Simulation summary

With a mean-field microkinetic model on rev-vdW-DF2 (worse than guessing on published processes), we obtain for Mo deposition on an Mo(110) substrate by thermal ALD with sequential exposures to MoOCl₃ and then HCOOH (doses: 10 Pa for 2 s then 100 Pa for 10 s, with 5 s purges) (remark: this model missed its lab check; saturation is unsure, as dense layers rebuild the surface; no growth of Mo; that may be false, as this functional puts deposition too far uphill) a net Mo growth per cycle at 300 °C of 0.00 atoms/nm² and a net Mo growth per cycle at 400 °C of 0.032 atoms/nm².